First-principles data

We ran transition-state theory on PBEsol with r2SCAN+rVV10's prefactor on one Pt atom adsorbed on the Cu(110) slab with an applied equibiaxial tensile strain of 3% (remark: not checked against measurements; the adatom is metastable, as it's lower once it enters or rearranges the surface) and found that its rate constant k$_{hop}$(25 °C) per path, easiest direction is 9100 s⁻¹, its rate constant k$_{hop}$(100 °C) per path, easiest direction is 420000 s⁻¹, its rate constant k$_{hop}$(250 °C) per path, easiest direction is 3.3e+07 s⁻¹ and its rate constant k$_{hop}$(400 °C) per path, easiest direction is 3.7e+08 s⁻¹. We ran transition-state theory on r2SCAN+rVV10 on a Pd adatom on Rh(100) (remark: this method missed its lab check on barriers; the program warned about an electronic state) and found that its rate constant k$_{hop}$(25 °C) per path, easiest direction is 0.10 s⁻¹, its rate constant k$_{hop}$(100 °C) per path, easiest direction is 52 s⁻¹, its rate constant k$_{hop}$(250 °C) per path, easiest direction is 61000 s⁻¹ and its rate constant k$_{hop}$(400 °C) per path, easiest direction is 3.1e+06 s⁻¹. When a Pd adatom on Au(100) is calculated with transition-state theory on r2SCAN+rVV10 (remark: this method missed its lab check on barriers), the rate constant k$_{hop}$(25 °C) per path, easiest direction is 0.00030 s⁻¹, the rate constant k$_{hop}$(100 °C) per path, easiest direction is 0.49 s⁻¹, the rate constant k$_{hop}$(250 °C) per path, easiest direction is 2300 s⁻¹ and the rate constant k$_{hop}$(400 °C) per path, easiest direction is 250000 s⁻¹. When one Mn atom adsorbed on the Ir(111) slab with an applied equibiaxial tensile strain of 3% is calculated with transition-state theory on r2SCAN+rVV10 (remark: not checked against measurements; the program warned about an electronic state), the rate constant k$_{hop}$(25 °C) per path, easiest direction is 4.9e+08 s⁻¹, the rate constant k$_{hop}$(100 °C) per path, easiest direction is 2.7e+09 s⁻¹, the rate constant k$_{hop}$(250 °C) per path, easiest direction is 2e+10 s⁻¹ and the rate constant k$_{hop}$(400 °C) per path, easiest direction is 5.9e+10 s⁻¹. We ran transition-state theory on RPBE with PBEsol's prefactor on an individual Al ad-atom on Al(111) whose topmost layer has one in four atoms replaced by Co (remark: not checked against measurements; the adatom is partly embedded, or the surface buckles under it; probably depends on the cell's size; the clean slab's structure differs between functionals; the added element's arrangement is assumed; the prefactor is assumed, and may be tenfold off) and found that its rate constant k$_{hop}$(25 °C) per path, easiest direction is 4.4e-10 s⁻¹, its rate constant k$_{hop}$(100 °C) per path, easiest direction is 1.3e-05 s⁻¹, its rate constant k$_{hop}$(250 °C) per path, easiest direction is 1.5 s⁻¹ and its rate constant k$_{hop}$(400 °C) per path, easiest direction is 1000 s⁻¹. When a single Ag adatom on Pt(100) is calculated with transition-state theory on r2SCAN+rVV10 (remark: this method missed its lab check on barriers), the rate constant k$_{hop}$(25 °C) per path, easiest direction is 980 s⁻¹, the rate constant k$_{hop}$(100 °C) per path, easiest direction is 76000 s⁻¹, the rate constant k$_{hop}$(250 °C) per path, easiest direction is 1.1e+07 s⁻¹ and the rate constant k$_{hop}$(400 °C) per path, easiest direction is 1.7e+08 s⁻¹. We ran transition-state theory on r2SCAN+rVV10 on an isolated W adatom on Ta(110) with 0.25 ML of W substituted into the surface layer (remark: not checked against measurements; the added element's arrangement is assumed) and found that its rate constant k$_{hop}$(25 °C) per path, easiest direction is 3.9e-13 s⁻¹, its rate constant k$_{hop}$(100 °C) per path, easiest direction is 3.8e-08 s⁻¹, its rate constant k$_{hop}$(250 °C) per path, easiest direction is 0.018 s⁻¹ and its rate constant k$_{hop}$(400 °C) per path, easiest direction is 25 s⁻¹. We ran transition-state theory on RPBE with r2SCAN+rVV10's prefactor on an individual W ad-atom on W(110) whose topmost layer has one in four atoms replaced by Ir (remark: not checked against measurements; the added element's arrangement is assumed) and found that its rate constant k$_{hop}$(25 °C) per path, easiest direction is 6.8e-13 s⁻¹, its rate constant k$_{hop}$(100 °C) per path, easiest direction is 6e-08 s⁻¹, its rate constant k$_{hop}$(250 °C) per path, easiest direction is 0.026 s⁻¹ and its rate constant k$_{hop}$(400 °C) per path, easiest direction is 34 s⁻¹. When a single V adatom on Ru(0001), with a full layer of H in fcc hollows is calculated with transition-state theory on r2SCAN+rVV10 (remark: this method missed its lab check on barriers), the rate constant k$_{hop}$(25 °C) per path, easiest direction is 32 s⁻¹, the rate constant k$_{hop}$(100 °C) per path, easiest direction is 6000 s⁻¹, the rate constant k$_{hop}$(250 °C) per path, easiest direction is 2.4e+06 s⁻¹ and the rate constant k$_{hop}$(400 °C) per path, easiest direction is 6.6e+07 s⁻¹.